First-principles data

K2NiF4-type Ca$_{2}$SiO$_{4}$
functional: r2SCAN
static dielectric constant ε$_{0}$: 14.8

half-Heusler TiPtGe (F-43m)
functional: r2SCAN
remark: doubtful
static dielectric constant ε$_{0}$: 22.5

AgLi$_{4}$NBr$_{2}$ (R$\bar{3}$m)
functional: r2SCAN
remark: doubtful
static dielectric constant ε$_{0}$: 11.5

β-Si3N4 (P63/m), +3.38% shear strain between [0001] and [1-100]
functional: r2SCAN
static dielectric constant ε$_{0}$: 7.7
experiment: unstrained Si3N4 (β, P63/m): static permittivity = 9.12 (at 10 GHz)

Mg$_{3}$Zn$_{4}$O$_{7}$ (R3m), (0001) plane strained biaxially by +3%
functional: r2SCAN
static dielectric constant ε$_{0}$: 8.0

Sr$_{2}$ZrO$_{3}$F$_{2}$ (P4/nmm), fixed Sr$_{2}$TiO$_{3}$F$_{2}$ cell
functional: PBEsol
static dielectric constant ε$_{0}$: 11.7

ZnSiN$_{2}$ (R3m), fixed ZnGeN$_{2}$ cell
functional: r2SCAN
remark: doubtful
static dielectric constant ε$_{0}$: 12.0

Rb$_{2}$PbZnF$_{6}$ (Fm$\bar{3}$m), P = 7.5 GPa
functional: r2SCAN
static dielectric constant ε$_{0}$: 10.8

CdZnS$_{2}$ (I$\bar{4}$2d)
functional: r2SCAN
static dielectric constant ε$_{0}$: 9.0

Ba$_{2}$SrF$_{6}$ (Immm)
functional: r2SCAN
static dielectric constant ε$_{0}$: 7.5

BeZnSnSiP$_{4}$ (I$\bar{4}$)
functional: PBEsol
remark: doubtful
static dielectric constant ε$_{0}$: 12.9

Lu$_{2}$Al$_{2}$GaN$_{5}$ (R$\bar{3}$m), uniaxially strained by -3.6% along [1$\bar{1}$00]
functional: PBEsol
static dielectric constant ε$_{0}$: 44.3